Formula; Space group; Case; Functional; Result
monoclinic CdZnGa3As3S2; Cm; -; HSE; computed direct gap E_g^dir 1.49 eV
triclinic TlCu3In6SiTe13; P1; -; r²SCAN+rVV10; "shear modulus 14 GPa; tensile modulus 37 GPa"
rhombohedral CoNi; R-3m; -; r²SCAN; formation energy from the elements 0.02 eV/atom
trigonal Mg6Se7; P-3m1; temperature: 300; r²SCAN+rVV10; "κ_L along the highest-κ direction at room temperature (r2SCAN, BTE) 2.34 W/(m K); isotopically pure average lattice thermal conductivity at room temperature (r2SCAN, BTE) 2.15 W/(m K); proportion of heat-carrying phonon scattering due to four-phonon interactions in an r2SCAN BTE calculation at room temperature 14.6 %; κ-weighted median phonon MFP (r2SCAN, BTE, 300 K) 6.8 nm; lattice thermal conductivity κ_a at room temperature from r2SCAN BTE calculations 2.34 W/(m K); lattice thermal conductivity along the b axis at room temperature (BTE, r2SCAN) 2.34 W/(m K)"
ilmenite-type MgSnO3; R-3; -; DD-RSH-CAM with spin-orbit coupling; computed E_g^dir − E_g (DD-RSH-CAM) 0.22 eV
ZnSn2O5; Pmn21; temperature: 300; r²SCAN; "κ_L along the highest-κ direction at room temperature (r2SCAN, BTE) 28.46 W/(m K); isotopically pure average lattice thermal conductivity at room temperature (r2SCAN, BTE) 18.21 W/(m K); proportion of heat-carrying phonon scattering due to four-phonon interactions in an r2SCAN BTE calculation at room temperature 4.3 %; κ-weighted median phonon MFP (r2SCAN, BTE, 300 K) 82.7 nm; lattice thermal conductivity κ_a at room temperature from r2SCAN BTE calculations 28.46 W/(m K); lattice thermal conductivity along the b axis at room temperature (BTE, r2SCAN) 9.73 W/(m K)"
cubic Y4C3; I-43d; -; r²SCAN; B_0 82 GPa
rhombohedral NaBO2; R-3c; temperature: 300; Boltzmann equation in PET-MAD, on a structure that the potential relaxed and DFT didn't; "off-diagonal share of the lattice thermal conductivity at room temperature in an MLIP-based BTE calculation 40.00 %; MLIP-BTE ratio of four-phonon to total scattering for heat-conducting modes at room temperature 19.0 %; phonon MFP at 50% of cumulative κ_L at room temperature from the Boltzmann transport equation with an MLIP 3.3 nm; κ_L along a at room temperature (MLIP, BTE) 1.22 W/(m K); lattice thermal conductivity κ_b at room temperature from BTE calculations with an ML potential 1.22 W/(m K); c-axis lattice thermal conductivity at room temperature from the Boltzmann transport equation with a machine-learned potential 1.00 W/(m K)"